monoclinic hafnium oxide, substitutional lithium impurity at the hafnium site, net spin 0 μB at charge -1 and 1 μB at charge -2, in a metastable form at charge -2 by HISS (remark: one charge is never the lowest (negative U); one vibration describes it poorly; from an extrapolated curve; such barriers missed their lab check, and real ones can be far lower) -> classical capture barrier from the configuration-coordinate curves (electron capture at charge -1) 0.05 eV, Marcus capture barrier (electron capture at charge -1) 0.00 eV